## defective α-AlF3(01-12) surface with one AlF3 added as an ad-unit, ligand transfer F* + SiCl4 → Cl* + SiFCl3, which hands Cl to the added Al atom (originally bonded to 5 F), 1.92 nm² slab cell
ωB97M-V//r2SCAN+rVV10 results
remark: r2SCAN+rVV10 missed its lab check on barriers; a higher saddle may lie on the way; the barrier may be largely the molecule's release from another site
activation barrier (from the adsorbed state): 1.19 eV
transition-state energy (relative to the separated reactants): 0.49 eV
reverse barrier (from the adsorbed products): 0.95 eV

## RuOF4* + Si* → RuOF3* + SiF* on Ru(0001)
RPBE//rev-vdW-DF2 results
remark: this method puts whole depositions too far uphill
reaction energy (each species adsorbed separately): -2.03 eV

## amorphous Si3N4 with 4.3 NH2 and 4.3 NH per nm², bis(ethylcyclopentadienyl)ruthenium adsorbed on a full inhibitor layer of benzoic acid (bound by PhCOOH + NH2* → C7H5O2* + NH3; 4.3 per nm²), 1.16 nm² cell
r2SCAN+rVV10 results
remark: not checked against measurements; one patch of a glass that a learned potential made; the slab has a lower form
molecular adsorption energy (negative if bound): -0.70 eV

## third intermediate in the aqueous cleavage of the Si-N bond of Si(NH2)2F-NHSiH3 (a cluster model of silicon nitride) by HF2⁻, 3 further explicit waters, etchant at 1 mol/L, associative path; at this point: adduct
ωB97M-V/SMD//B3LYP-D4 results
Si-N Wiberg bond order (bond to the leaving group): 0.44
intrinsic atomic orbital charge on the central Si: 1.87 e
intrinsic atomic orbital charge on the leaving N: -0.96 e

## Ta((CH3)3CN)(NH)* dissociation to Ta(NH)* + (CH3)3CN* on ε-TaN(10-11) (N-terminated)
harmonic transition-state theory on RPBE//rev-vdW-DF2 results
remark: the saddle has no imaginary mode on a rigid slab
log10 of the forward rate constant in s⁻¹ (200 °C): -3.4
log10 of the forward rate constant in s⁻¹ (300 °C): -0.7
log10 of the forward rate constant in s⁻¹ (400 °C): 1.2
log10 of the backward rate constant in s⁻¹ (300 °C, per site at unit coverages): 1.1

## amorphous In-Ga-Zn oxide (In:Ga:Zn = 1:1:2), O atom (of a hydroxyl; neighbours Zn at 1.93 Å (which has 4 O), Ga at 1.99 Å (5 O); H at 0.991 Å; 0.99 Å from the defect) at interstitial H (charge -1; as a hydroxyl; nearest metals Zn at 2.3 Å, Zn at 2.3 Å, Ga at 2.5 Å, Ga at 2.8 Å and In at 3.0 Å)
r²SCAN results
remark: such values missed their lab check; a learned potential made the glass; metals trap two of the electrons, and in HSE06 such forms are almost never as stable as charge +1
quadrupole coupling C_Q of ¹⁷O: -4.37 MHz
field-gradient asymmetry η: 0.59

## CO adsorbate on the clean (0001) surface of titanium, adsorbed without dissociation, 0.84/nm²
rev-vdW-DF2 results
remark: the program warned about an electronic state
shortest bond from adsorbate C to surface Ti: 1.96 Å

## [HfCl(OH)(H2O)6]²⁺ complex in water, snub disphenoid, spin singlet
ωB97M-V/SMD//B3LYP-D4 with 12 explicit outer waters results
total intrinsic atomic orbital charge on the outer waters: 0.68 e

## a-Al2O3 surface, F surface density 7.2 nm⁻², reaction Al* + 3 F* + 3 HBr(g) → Al vacancy + AlBr3(g) + 3 HF(g) at a top Al atom (originally bonded to 2 O and 2 F), 1.11 nm² slab cell
RPBE//r2SCAN+rVV10 results
remark: r2SCAN+rVV10 missed its lab check on which materials etch; one patch of a glass that a learned potential made; the surface is metastable, as it has a lower form
overall reaction energy per atom removed: 2.34 eV

## gaseous RuCp2, 10 Pa in 100 Pa of N2
unimolecular rate theory on ωB97M-V//PBE0-D3(BJ) results
remark: this method missed its lab check on main-group rates
log10 of an upper bound on the total one-step unimolecular decomposition rate in s⁻¹ (100 °C): -50.3
log10 of an upper bound on the total one-step unimolecular decomposition rate in s⁻¹ (200 °C): -35.8
log10 of an upper bound on the total one-step unimolecular decomposition rate in s⁻¹ (300 °C): -26.4
log10 of an upper bound on the total one-step unimolecular decomposition rate in s⁻¹ (400 °C): -19.7

## reaction cyclo[CH(SiH2)CHCHCHCH]* → (Cp)* + SiH2* on Ni/Si-terminated NiSi(010) (axes b < a < c)
optB88-vdW//rev-vdW-DF2 results
remark: the same calculation in rev-vdW-DF2 missed its lab check
activation barrier from the adsorbed reactant: 0.74 eV

## H⁻ formation via the gas-phase ion-pair process TiH + e → H⁻ + Ti⁺ + e
CCSD(T)//ωB97X-D3(BJ) results
remark: not checked against measurements
thermochemical threshold energy at 0 K: 8.47 eV

## TiAl3 (titanium trialuminide) in I4/mmm, no. 139, shear displacement by [010] across the (001) plane, interlayer distance across the slip plane: 2.14 Å
LDA on r2SCAN geometries results
remark: not checked against measurements
unstable stacking fault energy (relaxed only along the normal): 2033 mJ/m²

## P-substituted Σ5 (310)[001] STGB (Ni site) of CsCl-type NiAl, 1.29 at/nm² of solute
PBEsol + Landauer transport results
remark: the same calculation in r2SCAN missed its lab check on pure metals' clean boundaries; may not be converged
specific resistance added to the clean boundary's: 0.17 fΩ m²
specific resistance: 0.725 fΩ m²
mean electron reflection probability: 42.2 %
Landauer conductance per area: 0.5816 ×10¹⁵ S/m²

## monoclinic ZrO2(-111), hydroxylated (4.5 bridging OH per nm²), reaction O-H* + HfCl4 → O-HfCl3* + HCl at a full inhibitor layer of butanal (bound by butanal + H* → C4H9O*; 3.0 per nm²), less one molecule per cell,, in-plane cell area 1.33 nm²
optB88-vdW//r2SCAN+rVV10 results
remark: not checked against measurements; from a constrained structure, not a true saddle; the true top may be higher
transition-state energy (relative to the separated reactants): -2.24 eV
activation barrier (from the adsorbed state): 0.45 eV
shift of the transition-state energy by the inhibitor (inhibited less uninhibited surface, each at its best site): -0.14 eV

## Ta on Hf's site in a stack of monoclinic HfO2(001) between TaC(001) electrodes, 3.3 Å from the electrode's outer plane at interface 1, in the monoclinic HfO2, at a site bonded to 1 C + 5 O, 7.5×10¹³ per cm²
r²SCAN results
remark: one site in one model; the defect moves or rebonds away from this site; includes another atom's leaving its site
number of Bader electrons that the electrode gains from the defect: 0.72
length of the Ta atom's shortest bond, to C: 1.92 Å
Bader charge of the Ta atom: 2.63 e

## gas-phase reaction LaF2 → LaF + F
ωB97M-V//PBE0-D3(BJ) results
remark: not checked against measurements; spin-contaminated
bond dissociation enthalpy at 298 K: 644.7 kJ/mol
Gibbs energy of reaction at 298 K and 1 bar: 614 kJ/mol
Gibbs energy of reaction at 500 K and 1 bar: 593 kJ/mol
Gibbs energy of reaction at 700 K and 1 bar: 571 kJ/mol

## substitutional Ni on Al sites at the Σ5 (210)[001] STGB in L1₂ Al3Sc, 2.68 at/nm² of solute
LAK + Landauer transport results
remark: the same calculation in r2SCAN missed its lab check on pure metals' clean boundaries; may not be converged
specific resistance added to the clean boundary's: 0.97 fΩ m²
specific resistance: 2.53 fΩ m²
mean electron reflection probability: 59.2 %
Landauer conductance per area: 0.2343 ×10¹⁵ S/m²

## clean RuAl(110), surface Ru atom (bonded to 6 Al and 4 Ru, and to Cl of the adsorbate; 0.1 Å above the adsorbate-free surface's top heavy atom; one of 3 alike) beside intact adsorbed MoOCl4, 1.00 nm⁻² coverage
r2SCAN ΔSCF on r2SCAN+rVV10 geometries results
remark: its lab check passed, but had no case like this; its calibration, in a metal, may not carry over; at best metastable, as a reacted form is lower
core-level Ru 3d5/2 binding energy (from the Fermi level, calibrated to one measured line): 278.73 eV

## bare Mo(110), surface Mo atom (bonded to 10 Mo, and to 2 F of the adsorbate; level with the adsorbate-free surface's top heavy atom; one of 2 alike) beside the adsorbed product of the step WF4* → WF3* + F* (earlier: WF6 dissociates at its bond to F, then the fragment gives F to the face), coverage 0.89 per nm²
r2SCAN ΔSCF on r2SCAN+rVV10 geometries results
remark: its lab check passed, but had no case like this; the product may have lower forms
core-level Mo 3d5/2 binding energy (from the Fermi level, calibrated to one measured line): 227.99 eV
core-level Mo 3d5/2 binding-energy shift (relative to the substrate's own line): 0.09 eV
initial-state part of the Mo 3d5/2 shift (relative to the substrate's own line): 0.26 eV
final-state (screening) part of the Mo 3d5/2 shift (relative to the substrate's own line): -0.17 eV

## aqueous conversion of [Fe(C3H2O4)2(H2O)2]⁻ (octahedral, sextet, ligand bound by 4 carboxyl O) to [Fe(C3H2O4)2(H2O)]⁻ (trigonal bipyramidal, sextet, ligand bound by 4 carboxyl O), balanced by liquid water; ligand, in any protonation state: malonate
PBE0-D3(BJ)/SMD//B3LYP-D4 with no outer waters results
remark: not checked against measurements
standard Gibbs energy change at 25 °C: 12.0 kJ/mol

## ion-pair production in the gas phase (e + HfCl3(NC4H8) → HfCl2(NC4H8)⁺ + Cl⁻ + e), ligand: pyrrolidino
ωB97M-V//ωB97X-D3(BJ) results
remark: not checked against measurements
thermochemical threshold energy at 0 K: 8.43 eV

## (Mg, Si)-codoped w-AlN with Mg on 25% and Si on 25% of cation sites, unstressed, one Al24Mg12Si12N48 SQS, uniform polarity inversion across the flat-layer hexagonal state
r2SCAN+rVV10 results
remark: this method missed its lab check; real films switch at far lower fields
intrinsic coercive field from the path's steepest slope (forward): 35.2 MV/cm
intrinsic coercive field from the path's steepest slope (backward): 33.5 MV/cm

## the second transition state in the aqueous cleavage of the Si-O bond of SiF3-OSiH3 (a cluster model of SiO2) by OH⁻, 3 further explicit waters, etchant at 1 mol/L, associative path; at this point: Si-O forms
B3LYP-D4/C-PCM results
Si-O distance (bond to the leaving group): 1.669 Å
magnitude of the imaginary frequency: 71 cm-1
Si-O distance (forming bond): 2.781 Å
angle between the forming bond and the bond to the leaving group: 174 degrees